Calculated properties

| Formula | Space group | Case | Method | Calculated E_g [eV] |
|---|---|---|---|---|
| Sc2NiSi4 | Ibam, no. 72 | - | DFT-r2SCAN | 0.00 |
| Ni3Pd | I4/mmm, no. 139 | without spin polarization | DFT-PBEsol | 0.00 |
| ZrTa3Si2 | Fmm2 | - | DFT-HSE06 | 0.00 |
| Sb3S4 | R-3m, no. 166 | - | optB88-vdW | 0.00 |